{"compound": "Al3O4", "space_group": "C2/m", "method": "r2SCAN", "calculated density [g/cm³]": 3.31, "formation energy with respect to competing phases [meV atom⁻¹]": 53, "crystal binding energy relative to isolated atoms [eV atom⁻¹]": 6.26, "total DOS at the Fermi energy [per eV per atom]": 0.03}
{"compound": "Ni₅Sr₁₀O₁₉", "space_group": "C2/m", "method": "r2SCAN", "remark": "the magnetic order is undecided", "net magnetic moment μ [μB/atom]": 0.08}
{"compound": "RhZnLa₂Se₆", "space_group": "P2₁/c", "method": "r²SCAN+rVV10", "formation energy [eV atom⁻¹]": -1.44}
{"compound": "Pt₂Ir₃P₂", "space_group": "Pmmm", "method": "r²SCAN+rVV10", "formation energy [eV atom⁻¹]": -0.40}
{"compound": "Fe₂Ni₂BaN₄", "space_group": "P2₁/m", "method": "r2SCAN", "formation energy with respect to competing phases [meV atom⁻¹]": 97, "crystal binding energy relative to isolated atoms [eV atom⁻¹]": 4.68, "total DOS at the Fermi energy [per eV per atom]": 0.27}
{"compound": "La3SbTe3", "space_group": "R3c", "method": "r²SCAN+rVV10", "formation energy [eV atom⁻¹]": -1.80}
{"compound": "NbRuO₅", "space_group": "P2₁/c", "method": "r²SCAN+rVV10", "site magnetic moment (max.) [μB]": 1.04, "saturation magnetisation μ_0M_s [T]": 0.00}
{"compound": "RuAl2Si", "space_group": "Pmma", "method": "r2SCAN", "volume [Å³/atom]": 15.2}
{"compound": "MnBaSbSe₄", "space_group": "Pccm", "method": "r2SCAN", "theoretical Eg^dir [eV]": 1.20}
{"compound": "Mn₃Ti₂Zr", "space_group": "R3m", "system": "(11-20) face", "method": "r2SCAN", "WF [eV]": 3.91}
{"compound": "NiTi₂B₃", "space_group": "Pmmm", "method": "r2SCAN", "calculated density [g/cm³]": 5.47, "formation energy with respect to competing phases [meV atom⁻¹]": 26, "crystal binding energy relative to isolated atoms [eV atom⁻¹]": 6.35, "total DOS at the Fermi energy [per eV per atom]": 0.31}
{"compound": "AgPdNbO4", "space_group": "Imma", "method": "r2SCAN", "formation energy [eV atom⁻¹]": -1.50}
{"compound": "W₂V₃C₃", "space_group": "I4/mmm", "method": "PBEsol", "calculated density [g/cm³]": 10.82, "formation energy with respect to competing phases [meV atom⁻¹]": 136, "total DOS at the Fermi energy [per eV per atom]": 0.72}
{"compound": "Ni₁₀O₁₁H₂", "space_group": "P-3m1", "method": "derived from the RPA on the spins' coupling (on r²SCAN+U's orbitals)", "ΔE_RPA = E(FM) − E(lowest antiparallel order) [meV per magnetic atom]": 101}
{"compound": "GeTcO₄", "space_group": "C2/m", "method": "r2SCAN", "volume [Å³/atom]": 10.1}
{"compound": "YZrIrO6", "space_group": "P21/c", "method": "HSE06", "theoretical Eg^dir [eV]": 1.44, "calculated density [g/cm³]": 7.31}
{"compound": "SrSc₂O₄ (strontium scandate)", "space_group": "P2₁/m", "method": "r2SCAN", "formation energy [eV atom⁻¹]": -3.61}
{"compound": "Ni₃ZnO₄", "space_group": "P-3m1", "method": "r²SCAN+U", "theoretical E_gap [eV]": 1.78}
{"compound": "Al₅Mn₈V₁₁", "space_group": "C2/m", "method": "PBEsol", "net magnetic moment μ [μB/atom]": 0.23}
{"compound": "AlZn₂AgO₄", "space_group": "I-42m", "method": "r2SCAN", "incompressibility [GPa]": 140}
{"compound": "WTaNaN₄", "space_group": "P2₁/m", "method": "r2SCAN", "volume [Å³/atom]": 13.4}
{"compound": "Hg2MnF6", "space_group": "C2/c", "method": "r²SCAN+U+rVV10", "volume [Å³/atom]": 14.0}
{"compound": "TcMo₂O₈", "space_group": "C2/m", "method": "r²SCAN+U", "net magnetic moment μ [μB/atom]": 0.00}
{"compound": "Fe11Co2Rh3", "space_group": "Pm-3m", "method": "r2SCAN", "rigidity modulus [GPa]": 96, "E [GPa]": 249}
{"compound": "WNiCu₂O₅", "space_group": "P-1", "method": "r²SCAN+U", "site magnetic moment (max.) [μB]": 1.70, "saturation magnetisation μ_0M_s [T]": 0.00, "energy change from FM to the most stable non-FM ordering [meV per magnetic atom]": -6}
{"compound": "ZnMgGeO₃", "space_group": "P-1", "method": "r2SCAN", "formation energy [eV atom⁻¹]": -1.88}
{"compound": "BeNiW", "space_group": "Pnma", "system": "(1 0 2) face, non-spin-polarized", "method": "r2SCAN", "WF [eV]": 4.83}
{"compound": "TcNd₆O₁₂", "space_group": "R-3", "method": "r2SCAN", "calculated density [g/cm³]": 6.68, "formation energy with respect to competing phases [meV atom⁻¹]": -12}
{"compound": "TiInO₃", "space_group": "Pbca", "method": "r²SCAN+U", "theoretical Eg^dir [eV]": 3.09}
{"compound": "Sn2WO4", "space_group": "Pnc2", "method": "PET-MAD, harmonic, on a structure that the potential relaxed and DFT didn't", "lowest Γ-point optical phonon frequency from a machine-learned potential (negative if imaginary) [cm⁻¹]": 10, "ML-potential frequency of the top Gamma-point phonon excluding the LO shift [cm⁻¹]": 879, "minimum phonon frequency over cell-doubling q-points with a machine-learned interatomic potential (negative values denote imaginary frequencies) [cm⁻¹]": 4, "wavenumber of the largest imaginary mode from a machine-learned force field (written as negative, 0 if absent) [cm⁻¹]": 0, "maximum phonon frequency (machine-learning potential) [cm⁻¹]": 879, "mean phonon frequency ⟨ω⟩ (MLIP) [cm⁻¹]": 282}
{"compound": "WLaSr₃N₅", "space_group": "P1", "method": "r2SCAN", "calculated density [g/cm³]": 6.47, "formation energy with respect to competing phases [meV atom⁻¹]": 162, "crystal binding energy relative to isolated atoms [eV atom⁻¹]": 5.21}
{"compound": "ScNiCaO₄", "space_group": "P2₁2₁2₁", "method": "r²SCAN+U", "calculated density [g/cm³]": 4.37, "formation energy with respect to competing phases [meV atom⁻¹]": 59}